Formula; Symmetry; System; Functional; Remark; Result
B2 ScCo; -; -; PBEsol+DMFT; -; "largest local d moment surviving at long times in the paramagnet 0.183 μB; max. d-shell μ_inst 1.353 μB"
NbFeGe(001) surface; No. 62; 10.5 Å film; PBEsol; doubtful; specific surface energy 2.82 J m-2
Hf4Zr3C7; No. 160; neutral vacancy on the Hf sublattice (site 2 of 4), 42-atom cell; r2SCAN; -; "average nearest-neighbor outward relaxation at the defect site 0.134 Å; displacement d_max of the most displaced host atom 0.141 Å"
YScInN3; No. 10; neutral vacancy on the Y sublattice, 24-atom cell; HSE12s; doubtful: the run may have ended in a false, metastable or unconverged electronic or spin state; "calculated max. energy gap near EF 1.156 eV; net spin magnetisation per cell 0.485 μB; highest spin moment of any atom 0.398 μB"